{"formula": "InGaSeTe", "sg": "P-3m1", "case": "under biaxial strain of +2% in the (0001) plane", "xc": "PBE+D3(BJ)", "out-of-plane strain normal to (0001) [%]": -1.256}
{"formula": "Ba3BPO3", "sg": "P63/mmc", "case": "under biaxial strain of +2% in the (0001) plane", "xc": "PBEsol", "out-of-plane strain normal to (0001) [%]": -1.580}
{"formula": "Pt3SSe5", "sg": "P3m1", "case": "under biaxial strain of -1.5% in the (0001) plane", "xc": "PBE+D3(BJ)", "out-of-plane strain normal to (0001) [%]": 2.344}
{"formula": "In3NPAs", "sg": "P3m1", "case": "+4.5% biaxial strain in the (0001) plane", "xc": "PBE", "out-of-plane strain normal to (0001) [%]": -2.656}
{"formula": "HgCd2S2Se", "sg": "P3m1", "case": "under biaxial strain of -2.4% in the (0001) plane", "xc": "PBEsol", "out-of-plane strain normal to (0001) [%]": 2.246}
{"formula": "AlIn3NSb3", "sg": "R3m", "case": "under biaxial strain of +2.4% in the (0001) plane", "xc": "PBEsol", "out-of-plane strain normal to (0001) [%]": -1.841}
{"formula": "Zr2TiN3", "sg": "P-3m1", "case": "-1% biaxial strain in the (0001) plane", "xc": "PBEsol", "out-of-plane strain normal to (0001) [%]": 0.874}
{"formula": "Ru3PtRh2", "sg": "P3m1", "case": "under biaxial strain of -3% in the (0001) plane", "xc": "LDA", "out-of-plane strain normal to (0001) [%]": 2.216}
{"formula": "In4P3As", "sg": "R3m", "case": "under biaxial strain of -1% in the (0001) plane", "xc": "PBEsol", "out-of-plane strain normal to (0001) [%]": 0.617}
{"formula": "AgZn3", "sg": "P-6m2", "case": "under biaxial strain of +2.4% in the (0001) plane", "xc": "PBE", "remark": "doubtful", "out-of-plane strain normal to (0001) [%]": -1.632}
{"formula": "Cd2FeClBr5", "sg": "P3m1", "case": "under biaxial strain of -1.5% in the (0001) plane", "xc": "rVV10", "out-of-plane strain normal to (0001) [%]": 1.379}
{"formula": "YLuAl2O6", "sg": "P-3m1", "case": "under biaxial strain of -0.8% in the (0001) plane", "xc": "PBE", "out-of-plane strain normal to (0001) [%]": 0.838}
{"formula": "α-disodium disulfide", "sg": "P-62m", "case": "under biaxial strain of +2.4% in the (0001) plane", "xc": "PBE", "out-of-plane strain normal to (0001) [%]": -0.702}
{"formula": "Pt3Se4S2", "sg": "R3", "case": "under biaxial strain of +1% in the (0001) plane", "xc": "PBE+D3(BJ)", "out-of-plane strain normal to (0001) [%]": -1.419}
{"formula": "LaNdBi2", "sg": "R-3m", "case": "-3% biaxial strain in the (0001) plane", "xc": "PBE", "out-of-plane strain normal to (0001) [%]": 2.659}
{"formula": "InGaNSb", "sg": "P3m1", "case": "-1% biaxial strain in the (0001) plane", "xc": "PBEsol", "out-of-plane strain normal to (0001) [%]": 0.795}
{"formula": "ε-tantalum mononitride", "sg": "P-62m", "case": "under biaxial strain of -1.5% in the (0001) plane", "xc": "PBEsol", "out-of-plane strain normal to (0001) [%]": 0.772}
{"formula": "MoRu", "sg": "P-6m2", "case": "under biaxial strain of +1.6% in the (0001) plane", "xc": "PBEsol", "out-of-plane strain normal to (0001) [%]": -1.056}
{"formula": "MgMn6Sn6", "sg": "P6/mmm", "case": "-0.5% biaxial strain in the (0001) plane", "xc": "PBEsol", "out-of-plane strain normal to (0001) [%]": 0.256}
{"formula": "Ni3Fe", "sg": "R-3m", "case": "under biaxial strain of +1.5% in the (0001) plane", "xc": "PBEsol", "out-of-plane strain normal to (0001) [%]": -0.791}
{"formula": "In3AlO6", "sg": "R3", "case": "under biaxial strain of +2.4% in the (0001) plane", "xc": "PBE", "out-of-plane strain normal to (0001) [%]": -1.956}
{"formula": "Hf3Ti2N5", "sg": "R-3m", "case": "-0.8% biaxial strain in the (0001) plane", "xc": "PBE", "out-of-plane strain normal to (0001) [%]": 0.625}
{"formula": "BaCa2F6", "sg": "P-3m1", "case": "under biaxial strain of +0.8% in the (0001) plane", "xc": "PBEsol", "out-of-plane strain normal to (0001) [%]": -0.717}
{"formula": "Sc2InGaSe6", "sg": "R3", "case": "+2% biaxial strain in the (0001) plane", "xc": "r2SCAN", "out-of-plane strain normal to (0001) [%]": -1.851}
{"formula": "tridymite-type aluminum orthophosphate", "sg": "P63mc", "case": "under biaxial strain of -2.4% in the (0001) plane", "xc": "PBE", "out-of-plane strain normal to (0001) [%]": 2.061}
{"formula": "Hf2P", "sg": "P-62m", "case": "-1.5% biaxial strain in the (0001) plane", "xc": "r2SCAN", "out-of-plane strain normal to (0001) [%]": 1.241}
{"formula": "W3MoS4Te4", "sg": "P3m1", "case": "-1% biaxial strain in the (0001) plane", "xc": "rev-vdW-DF2", "out-of-plane strain normal to (0001) [%]": 0.456}
{"formula": "ZrTiS4", "sg": "P-3m1", "case": "under biaxial strain of -2.4% in the (0001) plane", "xc": "PBE+D3(BJ)", "out-of-plane strain normal to (0001) [%]": 0.758}
{"formula": "CdCl2-type nickel dichloride", "sg": "R-3m", "case": "under biaxial strain of -3% in the (0001) plane", "xc": "PBE+D3(BJ)", "out-of-plane strain normal to (0001) [%]": 2.042}
{"formula": "Ga4Al2N3P3", "sg": "P3m1", "case": "+2% biaxial strain in the (0001) plane", "xc": "PBEsol", "out-of-plane strain normal to (0001) [%]": -1.042}
{"formula": "MoIr", "sg": "R-3m", "case": "+1.5% biaxial strain in the (0001) plane", "xc": "PBEsol", "out-of-plane strain normal to (0001) [%]": -0.847}
{"formula": "NbSiC2", "sg": "P3m1", "case": "-2.4% biaxial strain in the (0001) plane", "xc": "PBE", "out-of-plane strain normal to (0001) [%]": 1.557}